{"formula": "LiBaN", "sg": "P42/mmc", "xc": "r2SCAN", "net moment [μB per atom]": 0.00}
{"formula": "double perovskite ReCoBa2O6", "xc": "r2SCAN", "net moment [μB per atom]": 0.00}
{"formula": "rhombohedral SrBaO2", "sg": "R-3m, #166", "xc": "r2SCAN", "net moment [μB per atom]": 0.00}
{"formula": "cubic BiDySrBaO6", "sg": "F-43m, #216", "xc": "r2SCAN", "remark": "4f moments left out", "net moment [μB per atom]": 0.00}
{"formula": "tetragonal CuTiZr", "sg": "I4mm, #107", "xc": "r2SCAN", "net moment [μB per atom]": 0.00}
{"formula": "cubic KRb2AsF6", "sg": "Fm-3m, #225", "xc": "r2SCAN", "net moment [μB per atom]": 0.00}
{"formula": "tetragonal Mg2Cs3Cl7", "sg": "I4/mmm, #139", "xc": "r2SCAN", "net moment [μB per atom]": 0.00}
{"formula": "tetragonal Sn3NiLa", "sg": "I4mm, #107", "xc": "r2SCAN+rVV10", "net moment [μB per atom]": 0.00}
{"formula": "6R-calcium digermanide", "sg": "R-3m, #166", "xc": "r2SCAN", "net moment [μB per atom]": 0.00}
{"formula": "ZnTe", "sg": "F-43m", "xc": "r2SCAN", "net moment [μB per atom]": 0.00}
{"formula": "hexagonal AlNiY", "sg": "P-62m, #189", "xc": "r2SCAN", "net moment [μB per atom]": 0.00}
{"formula": "orthorhombic In5P3S3", "sg": "Pmm2, #25", "xc": "r2SCAN+rVV10", "net moment [μB per atom]": 0.00}
{"formula": "monoclinic GaCdCuS3", "sg": "Cc, #9", "xc": "HSE06+D3", "net moment [μB per atom]": 0.00}
{"formula": "cubic Sb4SiS8", "sg": "F-43m, #216", "xc": "r2SCAN+rVV10", "net moment [μB per atom]": 0.00}
{"formula": "hexagonal SnGaSr", "sg": "P63/mmc, #194", "xc": "r2SCAN", "net moment [μB per atom]": 0.00}
{"formula": "cubic Mo2MgO4", "sg": "Fd-3m, #227", "xc": "r2SCAN+U+rVV10", "net moment [μB per atom]": 0.00}
{"formula": "hexagonal SnSc3", "sg": "P63/mmc, #194", "xc": "r2SCAN", "net moment [μB per atom]": 0.59}
{"formula": "trigonal Ca2BaP2", "sg": "P-3m1, #164", "xc": "r2SCAN+rVV10", "net moment [μB per atom]": 0.00}
{"formula": "CaCl2-type platinum dioxide", "xc": "r2SCAN", "net moment [μB per atom]": 0.00}
{"formula": "hexagonal MnMg4B10", "sg": "P6/mmm, #191", "xc": "r2SCAN", "remark": "the magnetic order is undecided", "net moment [μB per atom]": 0.00}
{"formula": "rhombohedral BaTl2Te2", "sg": "R-3m, #166", "xc": "r2SCAN+rVV10", "net moment [μB per atom]": 0.00}
{"formula": "orthorhombic Ni7Ge4", "sg": "Imm2, #44", "xc": "r2SCAN", "net moment [μB per atom]": 0.00}
{"formula": "Ni7As", "sg": "Fm-3m", "xc": "r2SCAN", "net moment [μB per atom]": 0.49}
{"formula": "monoclinic Ta3ZrN6", "sg": "P21/m, #11", "xc": "r2SCAN", "net moment [μB per atom]": 0.00}
{"formula": "monoclinic SnZnCu2TeSe3", "sg": "Cm, #8", "xc": "HSEsol", "net moment [μB per atom]": 0.00}
{"formula": "BaCa2N2", "sg": "P-3m1", "xc": "r2SCAN+rVV10", "net moment [μB per atom]": 0.00}
{"formula": "rock-salt SrSe", "sg": "Fm-3m", "xc": "r2SCAN+rVV10", "net moment [μB per atom]": 0.00}
{"formula": "orthorhombic Ga2Te2Se", "sg": "Imm2, #44", "xc": "r2SCAN+rVV10", "net moment [μB per atom]": 0.00}
{"formula": "Fe8Ge", "sg": "I4/mmm", "xc": "r2SCAN", "net moment [μB per atom]": 2.36}
{"formula": "tetragonal YInAs2O8", "sg": "I-4m2, #119", "xc": "r2SCAN", "net moment [μB per atom]": 0.00}
{"formula": "orthorhombic ZnNa2Ge", "sg": "Cmcm, #63", "xc": "r2SCAN", "net moment [μB per atom]": 0.00}
{"formula": "GdCoGa2", "sg": "Cmcm", "xc": "r2SCAN", "remark": "the magnetic order is undecided", "net moment [μB per atom]": 1.82}